| Crystal | Symmetry | Case | Functional | Remark | Mean in-plane stress, positive in tension [GPa] |
|---|---|---|---|---|---|
| GeSi2N4 | No. 11 | -1% biaxial strain in the (001) plane | GGA-PBEsol | - | -4.222 |
| InScO3 | No. 161 | -2.4% biaxial strain in the (0001) plane | GGA-PBEsol | - | -8.135 |
| V2GeO4F2 | No. 62 | -1% biaxial strain in the (100) plane | r²SCAN | doubtful: the run may have ended in a false, metastable or unconverged electronic or spin state | -0.404 |
| Sn6S5Se | No. 38 | -3% biaxial strain in the (001) plane, other dimensions held | rev-vdW-DF2 | - | -4.382 |
| cinnabar-type CdTe | No. 152 | +3% biaxial strain in the (10-10) plane | GGA-PBE | - | 1.728 |
| Ge2SiN4 | No. 9 | -1.5% biaxial strain in the (001) plane, other dimensions held | GGA-PBEsol | - | -8.293 |
| ordered Rb2K0.5Na0.5AuO | No. 123 | -4.5% biaxial strain in the (001) plane, other dimensions held | GGA-PBEsol | - | -2.873 |
| WSnO5 | No. 31 | -3% biaxial strain in the (010) plane | r²SCAN | - | -14.29 |
| hexagonal Cu5Gd | - | +2% biaxial strain in the (0001) plane, other dimensions held | MACE-MPA-0 (machine-learned potential) | - | 4.164 |
| ordered CoAgIn1.5Al1.5 | No. 6 | -1.5% biaxial strain in the (001) plane | GGA-PBEsol | - | -2.217 |
| In2Ga3Sb5 | I-4m2 | +0.8% biaxial strain in the (001) plane | GGA-PBEsol | - | 0.529 |
| W2RbO6 | No. 227 | +1.6% biaxial strain in the (001) plane, other dimensions held | LDA | - | 4.663 |
| Ti2LaKO6 | No. 123 | +2.4% biaxial strain in the (001) plane | GGA-PBEsol | - | 7.551 |
| ordered Hg0.5Zn0.5Se0.5Te0.5 | No. 156 | +3% biaxial strain in the (11-20) plane, other dimensions held | rev-vdW-DF2 | - | 2.698 |
| PbSnSeTe | No. 11 | +2.4% biaxial strain in the (100) plane, other dimensions held | GGA-PBEsol | - | 2.134 |
| ordered Ga0.75Al0.25As | No. 8 | -3% biaxial strain in the (010) plane | LDA | - | -4.757 |
| ordered Ge0.5Si2.5N4 | No. 6 | -4.5% biaxial strain in the (001) plane | GGA-PBE | - | -21.73 |
| AgLaSb2 | No. 129 | -2.4% biaxial strain in the (100) plane | r²SCAN | - | -2.966 |
| fluorite-type CoSi2 | Fm-3m | -1.5% biaxial strain in the (001) plane | GGA-PBEsol | doubtful | -2.987 |
| MgKSb | No. 129 | -4.5% biaxial strain in the (001) plane | LDA | - | -3.148 |
| orthorhombic perovskite PbBaO3 | - | +2.4% biaxial strain in the (001) plane | GGA-PBE | - | 3.744 |
| ordered Sc0.5In0.5N | No. 12 | -2% biaxial strain in the (001) plane | GGA-PBEsol | - | -8.713 |
| ordered GeS0.5Se0.25Te0.25 | No. 6 | -2% biaxial strain in the (001) plane | rev-vdW-DF2 | - | -2.260 |
| ordered BaZr0.5Ti0.5O3 | No. 99 | +3% biaxial strain in the (110) plane, other dimensions held | GGA-PBE | - | 7.395 |